1. α-cristobalite SiO2(101) with 4.9 single silanols per nm², gain peak (mostly the symmetric C-H stretch of CH2 bonded to C and O) in the infrared difference spectrum (after less before, reacting groups only, field normal to the surface, 20 cm-1 line width) of the step O-HfCl3* + glycol → O-HfCl2(OCH2CH2OH)* + HCl (earlier: HfCl4 binds at O-H and loses Cl as HCl), 1.6 nm² cell: r2SCAN+rVV10 (remark: such values missed their lab check in r2SCAN+rVV10; the product may have lower forms) vibrational frequency in the harmonic approximation 3030 cm-1
2. amorphous HfO2 slab bearing 6.7 OH per square nanometer of surface, band of the umbrella of CH3 bonded to Si (3 modes per cell) at the reacting site after the step O-H* + SiMe3(NMe2) → O-SiMe3* + HNMe2, lateral cell size 1.2 nm²: r2SCAN+rVV10 (remark: such values missed their lab check in r2SCAN+rVV10; one small patch, and a learned potential made the glass; the product may have lower forms) intensity-weighted ⟨ν̃_harm⟩ 1259 cm-1, harmonic frequency of the deuterated isotopologue (D replacing H) 1001 cm-1
3. zinc-blende indium phosphide, Mg(In)-H(i) complex, charge 0, C3v symmetry, local vibrational mode: the 6th highest of 8, 2-fold degenerate, in a phonon gap: r2SCAN (remark: its lab check passed, but had no case like this; the cell may be too small) vibrational frequency in the harmonic approximation 272 cm-1
4. bare (111)-oriented Ir, band of the symmetric N-C stretch of CH3 bonded to N (one mode per cell) at the reacting site before the step SiMe3* → SiMe2* + Me* (earlier: SiMe3(NMe2) dissociates at its bond to NMe2), lateral cell size 1.0 nm²: PBEsol (remark: such values missed their lab check in r2SCAN+rVV10) vibrational frequency in the harmonic approximation 917 cm-1
5. zincite (zinc oxide), N(O)-N(O) complex, charge -1, Cs symmetry, local vibrational mode: the 2nd highest of 3, shared by the defect's N and N: r2SCAN (remark: its lab check passed, but had no case like this; may lie within the host's longitudinal optical band) vibrational frequency in the harmonic approximation 603 cm-1
6. ordered Hf0.5Zr0.5O2 (#7), La(Hf)-H(i) complex, polar orthorhombic phase, Hf and Zr in alternate (001) planes, charge -2, C1 symmetry, local vibrational mode: the 3rd highest of 3: HSE06 at r2SCAN's lattice vibrational frequency in the harmonic approximation 1145 cm-1
7. hydroxylated bixbyite In2O3(111), with 3.4 bridging OH per nm², band of the rock of CH3 bonded to Si (mixed with the antisymmetric Si-C stretch of CH3 bonded to Si; the 3rd highest in wavenumber of 3 such; 2 modes per cell) at the reacting site after the step O-H* + SiMe3(NMe2) → O-SiMe3* + HNMe2, 1.8 nm² cell: PBEsol (remark: such values missed their lab check in r2SCAN+rVV10; the product may have lower forms) intensity-weighted ⟨ν̃_harm⟩ 650 cm-1
8. bare (111)-oriented Al, band of the Mo-F stretch of F bonded to Mo (mixed with the Al-F stretch of F bonded to Al and Mo; one mode per cell) at the reacting site after the step MoF6 → MoF5* + F*, lateral cell size 1.1 nm²: rev-vdW-DF2 (remark: such values missed their lab check in r2SCAN+rVV10; the product may have lower forms) vibrational frequency in the harmonic approximation 611 cm-1
9. baddeleyite (zirconia), C(O)-Sr(Zr) complex, charge +2, at a 3-fold site of O, C1 symmetry, local vibrational mode: the 2nd highest of 3, an asymmetric O-C-O stretch: PBEsol at r2SCAN's lattice (remark: its lab check passed, but had no case like this; the structure may be metastable in r2SCAN) vibrational frequency in the harmonic approximation 1202 cm-1
10. C (carbon) (#227), Ge(C)-C(i) complex, charge +1, C1 but nearly Cs symmetry, local vibrational mode: the 2nd highest of 3 found about its light atoms: r2SCAN vibrational frequency in the harmonic approximation 1657 cm-1, harmonic vibrational wavenumber after ¹²C → ¹³C isotopic substitution of the defect's C 1627 cm-1, harmonic vibrational frequency with carbon-13 substituted for carbon-12 at a neighboring site 1.35 Å from the defect's carbon atom 1639 cm-1
11. diamond-cubic germanium, As(Ge)-O(i) complex, at the measured lattice, charge +1, C1 symmetry, local vibrational mode: the highest of 2, an asymmetric Ge-O-Ge stretch: PBEsol harmonic vibrational frequency (64-site supercell, single k-point) 795 cm-1
12. β-gallium oxide, Be(Ga)-Fe(Ga) complex, charge +1, at a 4-fold site of Ga and a 6-fold site of Ga, C1 symmetry, local vibrational mode: the 2nd highest of 2: HSE06 at r2SCAN's lattice (remark: its lab check passed, but had no case like this; may lie within the host's longitudinal optical band) vibrational frequency in the harmonic approximation 877 cm-1
13. β-Si3N4(0001) with 6.0 NH2 and 6.0 NH per nm², band of the N-H stretch of weakly hydrogen-bonded NH bonded to two Si (the lower in wavenumber of 2 such; one mode per cell) at the reacting site before the step N-HfCl3* + NH3 → N-HfCl2(NH2)* + HCl (earlier: HfCl4 binds at N-H and loses Cl as HCl), 1.5 nm² cell: r2SCAN+rVV10 (remark: such values missed their lab check in r2SCAN+rVV10) vibrational frequency in the harmonic approximation 3366 cm-1, harmonic frequency of the deuterated isotopologue (D replacing H) 2459 cm-1
14. hexagonal lanthanum oxide, N(O), charge +4, at a 4-fold site of O, C1 but nearly Cs symmetry, local vibrational mode: the 2nd highest of 3, an asymmetric O-N-O stretch: HSE06 at r2SCAN's lattice (remark: its lab check passed, but had no case like this) vibrational frequency in the harmonic approximation 996 cm-1
15. hydroxylated MgO(111) with 13.1 bridging OH groups per nm², band of the C-H stretch of CH3 bonded to N (the highest in wavenumber of 3 such; 3 modes per cell) at the reacting site after the step O-H* + Hf(NMe2)4 → O-Hf(NMe2)3* + HNMe2, lateral cell size 0.9 nm²: r2SCAN+rVV10 (remark: such values missed their lab check in r2SCAN+rVV10; the product may have lower forms) intensity-weighted ⟨ν̃_harm⟩ 3072 cm-1, anharmonic wavenumber ν̃_anh (Morse approximation) 2944 cm-1, harmonic frequency of the deuterated isotopologue (D replacing H) 2268 cm-1
16. clean Si(100)-p(2×2) with buckled dimers, band of the antisymmetric deformation of CH3 bonded to N (mixed with the bend of CH bonded to two C and Hf; 12 modes per cell) at the reacting site after the step HfCp(NMe2)3 → Hf(C5H5)(NMe2)2* + NMe2*, lateral cell size 1.2 nm²: rev-vdW-DF2 (remark: the product may have lower forms) intensity-weighted ⟨ν̃_harm⟩ 1431 cm-1
17. bare (110)-oriented Ta, band of the skeletal bend at CH bonded to two C and Ru (the lower in wavenumber of 2 such; 2 modes per cell) at the reacting site after the step RuCp2 → Ru(C5H5)* + C5H5*, lateral cell size 1.2 nm²: rev-vdW-DF2 (remark: such values missed their lab check in r2SCAN+rVV10; the product may have lower forms) intensity-weighted ⟨ν̃_harm⟩ 561 cm-1
18. zinc-blende gallium arsenide, N(i), charge -1, Cs symmetry, local vibrational mode: the 3rd highest of 3, mostly of atoms other than the defect's N: HSE06 at r2SCAN's lattice (remark: may lie within the host's longitudinal optical band) harmonic vibrational frequency (64-site supercell, single k-point) 307 cm-1
19. otherwise H-covered 3C-SiC(001)-2×1, band of the bend of SiH bonded to two C and Si (the lower in wavenumber of 2 such; one mode per cell) beside the reacting site before the step C2H2(g) → C2H2* (at the two atoms of one dimer (bare Si and bare Si)), 1.5 nm² cell: r2SCAN+rVV10 (remark: less sure, as it couples to atoms that were held) vibrational frequency in the harmonic approximation 651 cm-1, harmonic frequency of the deuterated isotopologue (D replacing H) 486 cm-1
20. dimerized 2×1 (100) surface of Si0.5Ge0.5 with one hydrogen atom chemisorbed on each dimer atom, band of the symmetric Hf-N stretch of N bonded to two C and Hf (mixed with the rock of CH3 bonded to N; symmetric N-C stretch of CH3 bonded to N; one mode per cell) at the reacting site after the step Si-H* + Hf(NMe2)4 → Si-Hf(NMe2)3* + HNMe2, lateral cell size 1.2 nm²: rev-vdW-DF2 (remark: one random arrangement of the alloy; the product may have lower forms) vibrational frequency in the harmonic approximation 524 cm-1
21. AlN(10-10) surface with each top-layer Al capped by one NH2 and each top-layer N by one H, band of the Al-N stretch of NH bonded to Al and Hf (mixed with the bend of NH bonded to Al and Hf; twist of NH2 bonded to Al and Hf; one mode per cell) at the reacting site before the step N-H* + N-Hf(NH2)3* → (N)2Hf(NH2)2* + NH3 (earlier: HfCl4 binds at N-H and loses Cl as HCl, then NH3 replaces the grafted group's Cl with NH2, releasing HCl (three times)), lateral cell size 0.9 nm²: r2SCAN+rVV10 vibrational frequency in the harmonic approximation 814 cm-1
22. bare (0001)-oriented Co, band of the bend of NH bonded to C and two Co (mixed with the bend of CH bonded to two C; the highest in wavenumber of 3 such; one mode per cell) at the reacting site after the step aniline → NHPh* + H* (aniline dissociates at a bond to H), lateral cell size 0.8 nm²: rev-vdW-DF2 (remark: such values missed their lab check in r2SCAN+rVV10; the product may have lower forms) vibrational frequency in the harmonic approximation 1125 cm-1
23. wurtzite gallium nitride, P(N)-F(i) complex, charge -1, Cs symmetry, local vibrational mode: the 5th highest of 9, mostly of atoms other than the defect's F, in a phonon gap: r2SCAN (remark: its lab check passed, but had no case like this; the structure may be metastable in r2SCAN) vibrational frequency in the harmonic approximation 451 cm-1
24. HfSiO4 (hafnium silicate) (#141), N(O)-P(Si) complex, charge 0, Cs symmetry, local vibrational mode: the highest of 2, mainly a stretch of P-N: r2SCAN (remark: its lab check passed, but had no case like this) vibrational frequency in the harmonic approximation 1204 cm-1, harmonic vibrational frequency with the defect's ¹⁴N replaced by ¹⁵N 1178 cm-1
25. (0001)-oriented α-Al2O3 with a hydroxylated surface (15.3 bridging OH sites/nm²), band of the bend of OH bonded to two Al (the 5th highest in wavenumber of 7 such; 2 modes per cell) at the reacting site before the step O-H* + (O)2MoF4* → (O)3MoF3* + HF (earlier: MoF6 binds at O-H and loses F as HF, then the grafted group loses F as HF to another O-H), lateral cell size 1.4 nm²: rev-vdW-DF2 (remark: such values missed their lab check in r2SCAN+rVV10; less sure, as it couples to atoms that were held) intensity-weighted ⟨ν̃_harm⟩ 782 cm-1
26. zinc-blende ZnS (F-43m), Al on Zn's site next to interstitial H, charge 0, C3v symmetry, local vibrational mode: the 2nd highest of 5, a bend or wag of H across its bond to Al, 2-fold degenerate: r2SCAN vibrational frequency in the harmonic approximation 906 cm-1, harmonic vibrational frequency (64-site supercell, single k-point) 911 cm-1, ω_harm (defect H → D) 651 cm-1
27. C-type yttrium oxide, Al(Y)-Ge(Y) complex, charge -1, C1 symmetry, local vibrational mode: the 3rd highest of 3 found about its light atoms, mostly of atoms other than the defect's Al: r2SCAN (remark: its lab check passed, but had no case like this; may lie within the host's longitudinal optical band) vibrational frequency in the harmonic approximation 631 cm-1
28. BN (boron nitride) (#216), N(i), charge 0, D2 but nearly D2d symmetry, local vibrational mode: the 2nd highest of 2: HSE06 at r2SCAN's lattice (remark: may lie within the host's longitudinal optical band) vibrational frequency in the harmonic approximation 1383 cm-1
29. amorphous InGaZnO4 with 6.9 OH per nm², band of the O-H stretch of OH bonded to two Zn (one mode per cell) at the reacting site after the step O-H* + O-SiH2(NEt2)* → (O)2SiH2* + HNEt2 (earlier: SiH2(NEt2)2 binds at O-H and loses NEt2 as HNEt2), 1.2 nm² cell: PBEsol (remark: such values missed their lab check in r2SCAN+rVV10; one small patch, and a learned potential made the glass; the product may have lower forms) vibrational frequency in the harmonic approximation 3647 cm-1
30. bare Mo(110), band of the scissor of CH2 bonded to C and two Mo (one mode per cell) at the reacting site after the step Et* → CH2=CH2* + H* (earlier: Et is adsorbed alone), 1.1 nm² cell: r2SCAN+rVV10 (remark: such values missed their lab check in r2SCAN+rVV10; the product may have lower forms) vibrational frequency in the harmonic approximation 1395 cm-1